W2Co3Ge (P63/mmc, #194) / r2SCAN meta-GGA / enthalpy of formation 0.0 eV per atom
magnesium sulfide (100)/sodium fluoride (100) / r2SCAN+rVV10 / work of separation 0.362 J/m2 / shortest distance across the interface 1.99 Å / interfacial dipole 1.63 eV
Mg4Nb2O9(0001)/tin monosulfide (100) junction / r2SCAN+rVV10 with HSE06 band edges / valence band offset ΔE_v (positive if lower in the substrate) -2.09 eV / conduction band offset ΔE_c (positive if lower in the substrate) 1.93 eV
sodium chloride (100)/strontium cyanamide (11-20) junction, lattice match 3 / r2SCAN+rVV10 with HSE06 band edges / valence band offset ΔE_v (positive if lower in the substrate) -2.33 eV / conduction band offset ΔE_c (positive if lower in the substrate) -0.0536 eV